Calculated properties

Within SCAN, Cu<sub>4</sub>SnSiSe<sub>2</sub>Te<sub>4</sub> (Cm) (remark: doubtful: it includes the strain energy of another functional's geometry) is found to have a ΔH<sub>mix</sub> relative to Cu<sub>2</sub>SiSeTe<sub>2</sub> (Cmc21) and Cu<sub>2</sub>SnSeTe<sub>2</sub> (Cmc21) of 2.150 meV atom⁻¹.